gas-phase oxidative addition of Cl₂ to RhCl₃ to form RhCl₅ / r²SCAN-D4//ωB97X-D3(BJ) (remark: the same calculation in ωB97M-V missed its lab check on activation energies; a ground state's spin is unsure; spin-contaminated) / Δ‡H at 298 K (singlet PES, referenced to separated reactants): -20.1 kJ/mol
exchange reaction SnH<sub>3</sub>(CH<sub>3</sub>)(g) + BH<sub>3</sub>(g) → SnH<sub>4</sub>(g) + BH<sub>2</sub>CH<sub>3</sub>(g) / PBE0-D3(BJ)//ωB97X-D3(BJ) (remark: not checked against measurements) / Δ‡H at 298 K (singlet PES, referenced to separated reactants): 22.4 kJ/mol
protonolysis reaction Al(C<sub>2</sub>H<sub>5</sub>)<sub>3</sub> + CH<sub>3</sub>C(O)OH → Al(CH<sub>3</sub>C(O)O)(C<sub>2</sub>H<sub>5</sub>)<sub>2</sub> + C<sub>2</sub>H<sub>6</sub> in the gas phase / ωB97M-V//ωB97X-D3(BJ) (remark: this method missed its lab check on activation energies) / Δ‡H at 298 K (singlet PES, referenced to separated reactants): -90.6 kJ/mol
gas-phase reaction SiBr<sub>4</sub> + CH<sub>3</sub>CH(CH<sub>3</sub>)OH → SiBr<sub>3</sub>OCH(CH<sub>3</sub>)<sub>2</sub> + HBr / ωB97M-V//ωB97X-D3(BJ) (remark: this method missed its lab check on activation energies; part of the path wasn't followed, so the barrier may be higher) / Δ‡H at 298 K (singlet PES, referenced to separated reactants): 43.3 kJ/mol
gas-phase reaction CH2CCHCHCHCCH → CHCCHCCHCCH + H2 / PBE0-D3(BJ) (remark: the same calculation in ωB97M-V missed its lab check on main-group barriers) / Eyring activation enthalpy at 298 K (single step): 359.3 kJ/mol / ΔS‡(298 K, 1 bar), single step: 0 J/(mol K)
gas-phase protolysis MoH2Cp2 + CH3CH2OH → MoH(CH3CH2O)Cp2 + H2 / PBE0-D3(BJ)//ωB97X-D3(BJ) (remark: the same calculation in ωB97M-V missed its lab check on activation energies) / Δ‡H at 298 K (singlet PES, referenced to separated reactants): 219.0 kJ/mol
bimolecular gas-phase addition step HF + OsO<sub>4</sub> → OsO<sub>3</sub>(OH)F / PW6B95-D3(BJ)//ωB97X-D3(BJ) (remark: not checked against measurements) / Δ‡H at 298 K (singlet PES, referenced to separated reactants): 86.1 kJ/mol
the gas-phase protolysis RhCl3 + PH3 → Rh(PH2)Cl2 + HCl / ωB97M-V//ωB97X-D3(BJ) (remark: this method missed its lab check on activation energies; a ground state's spin is unsure) / enthalpy barrier at 298 K with respect to the free reactants on the triplet potential energy surface: -53.6 kJ/mol
gas-phase protolysis MoH2Cp2 + HBr → MoHCp2Br + H2 / PW6B95-D3(BJ)//ωB97X-D3(BJ) (remark: the same calculation in ωB97M-V missed its lab check on activation energies) / Δ‡H at 298 K (singlet PES, referenced to separated reactants): 70.7 kJ/mol
exchange reaction HfI<sub>4</sub>(g) + SiH(CH<sub>3</sub>)<sub>3</sub>(g) → HfHI<sub>3</sub>(g) + SiI(CH<sub>3</sub>)<sub>3</sub>(g) / r²SCAN-D4//ωB97X-D3(BJ) (remark: not checked against measurements) / Δ‡H at 298 K (singlet PES, referenced to separated reactants): 95.7 kJ/mol
gas-phase Cu(Me-amd) + H -> Cu(CH<sub>3</sub>NC(CH<sub>2</sub>)NCH<sub>3</sub>) + H<sub>2</sub>, Me-amd: N,N'-dimethylacetamidinate / PW6B95-D3(BJ)//ωB97X-D3(BJ) (remark: the same calculation in ωB97M-V missed its lab check on activation energies) / activation enthalpy at 298 K relative to the separated reactants on the doublet surface: 21.4 kJ/mol
the gas-phase abstraction Pt(CH3)2(cod) + NH2 → Pt(cyclo[CH2CH2CHCHCH2CHCHCH])(CH3)2 + NH3, cod: 1,5-cyclooctadiene / ωB97M-V//ωB97X-D3(BJ) (remark: this method missed its lab check on activation energies) / activation enthalpy at 298 K relative to the separated reactants on the doublet surface: 17.5 kJ/mol